First-principles data

PBEsol+D3(BJ) run on MgSe₂ in Pnnm, No. 58, neutral magnesium vacancy, 24-atom supercell finished: calculated largest spacing between adjacent energy levels near the Fermi level = 0.929 eV, calculated ε(lowest unoccupied) − ε(highest occupied) = 0.000 eV
DFT (PBEsol) run on MgCu₂SnS₄ in I4̄2m, No. 121, silver-on-copper substitution, 25% Ag substitution finished: calculated largest spacing between adjacent energy levels near the Fermi level = 0.254 eV, calculated ε(lowest unoccupied) − ε(highest occupied) = 0.254 eV [measured: undoped MgCu2SnS4 (I-42m): band gap 1.6 eV]
HSE06 hybrid DFT run on CuBiHfS4 in Imma finished: calculated largest spacing between adjacent energy levels near the Fermi level = 1.259 eV, calculated ε(lowest unoccupied) − ε(highest occupied) = 1.259 eV
DFT (PBEsol) run on Ga₃Al₄P₆As in Cm, No. 8, silicon-on-gallium substitution (site 1 of 3), sublattice concentration 1/9 finished: calculated largest spacing between adjacent energy levels near the Fermi level = 1.308 eV, calculated ε(lowest unoccupied) − ε(highest occupied) = 0.000 eV
HSE06 hybrid DFT run on Cd3Hg2S2Se3 in R3m, Zn substituting for Cd (site 1 of 3), 16.7% Zn finished: calculated largest spacing between adjacent energy levels near the Fermi level = 0.787 eV, calculated ε(lowest unoccupied) − ε(highest occupied) = 0.787 eV
PBE0 run on Cd₂HgS₂Te in I4̄m2, No. 119, zinc-on-cadmium substitution, sublattice concentration 1/10 finished: calculated largest spacing between adjacent energy levels near the Fermi level = 1.613 eV, calculated ε(lowest unoccupied) − ε(highest occupied) = 1.613 eV
DFT-LDA run on TiSn₃S₈ in R3̄m, No. 166 finished: calculated largest spacing between adjacent energy levels near the Fermi level = 0.368 eV, calculated ε(lowest unoccupied) − ε(highest occupied) = 0.368 eV
TASK run on orthorhombic zinc silicon nitride finished: calculated largest spacing between adjacent energy levels near the Fermi level = 4.591 eV, calculated ε(lowest unoccupied) − ε(highest occupied) = 4.591 eV